DFT results

Within r²SCAN, CaLaNb₂O₆ in R32 is found to have a density of 5.967 g/cm³, a mean distance to the nearest neighbour of 2.125 Å, a lattice constant a of 5.728 Å, a lattice constant c of 13.54 Å and a mean distance from the Nb site to its 6 nearest neighbours of 2.048 Å.

Within r²SCAN+rVV10, ordered HfS₁.₅Te₀.₅ in P3m1 is found to have a density of 6.518 g/cm³, a mean distance to the nearest neighbour of 2.598 Å, a lattice constant a of 3.709 Å, a lattice constant c of 12.42 Å and a mean distance from the Hf site to its first shell of neighbours of 2.547 Å.